Simulation summary

single-layer WSe₂ on a 1T-TaS₂ electrode / r2SCAN+rVV10 / unrelaxed W_sep: 0.353 J/m^2 / sheet-to-surface distance: 3.20 angstrom / contact work function: 5.20 eV / vacuum level shift on adding the 2D layer: -0.193 eV
RbBr (100) [Fm3̄m]/MgTe₂ (100) [Pa3̄] interface / r2SCAN+rVV10 with HSE06 band edges / ΔE_v (RbBr relative to MgTe₂): -1.71 eV / ΔE_c (RbBr relative to MgTe₂): 1.91 eV